Simulation summary

| Formula | Symmetry | Functional | Result |
|---|---|---|---|
| LaYZnGa | F-43m | r²SCAN | unscreened plasma energy of free electrons 3.47 eV; lowest plasmon 12.57 eV; sunlight absorbed by an opaque piece 42 %; daylight through a 10 nm film 19 %; mean interband ε2 from 800 to 2500 nm 30 |
| Ti5AuSb3 | P63/mcm | r²SCAN | unscreened plasma energy of free electrons 2.51 eV; least unscreened plasma energy over polarisations 2.08 eV; lowest plasmon 16.45 eV; plasmonic quality −ε1/ε2 at 633 nm 0.02; sunlight absorbed by an opaque piece 46 %; daylight through a 10 nm film 32 % |
| Ni2Ta9S6 | P-62m | r²SCAN | unscreened plasma energy of free electrons 1.41 eV; least unscreened plasma energy over polarisations 0.76 eV; lowest plasmon 21.38 eV; sunlight absorbed by an opaque piece 50 %; daylight through a 10 nm film 29 %; width of hyperbolic range 0.00 eV |
| Pd4Pt4Sn | I4/mmm | r²SCAN | unscreened plasma energy of free electrons 5.54 eV; least unscreened plasma energy over polarisations 5.28 eV; plasmonic quality −ε1/ε2 at 633 nm 0.66; sunlight absorbed by an opaque piece 28 %; daylight through a 10 nm film 22 %; width of hyperbolic range 0.00 eV |
| ZrTi2C2 | R-3m | r²SCAN | unscreened plasma energy of free electrons 3.21 eV; least unscreened plasma energy over polarisations 2.70 eV; lowest plasmon 9.14 eV; sunlight absorbed by an opaque piece 51 %; daylight through a 10 nm film 30 %; width of hyperbolic range 0.00 eV |
| Ca2Cu3ZnSn4 | P-4m2 | r²SCAN | unscreened plasma energy of free electrons 5.15 eV; least unscreened plasma energy over polarisations 4.07 eV; lowest plasmon 12.81 eV; sunlight absorbed by an opaque piece 41 %; daylight through a 10 nm film 30 %; width of hyperbolic range 0.00 eV |
| Zn7In6 | R-3m | r²SCAN | unscreened plasma energy of free electrons 6.37 eV; least unscreened plasma energy over polarisations 6.28 eV; lowest plasmon 11.32 eV; plasmonic quality −ε1/ε2 at 633 nm 1.2; sunlight absorbed by an opaque piece 16 %; daylight through a 10 nm film 11 % |
| Ca3AuZn3 | C2/m | r²SCAN | unscreened plasma energy of free electrons 3.70 eV; least unscreened plasma energy over polarisations 2.60 eV; lowest plasmon 10.88 eV; plasmonic quality −ε1/ε2 at 633 nm 1.1; sunlight absorbed by an opaque piece 29 %; daylight through a 10 nm film 41 % |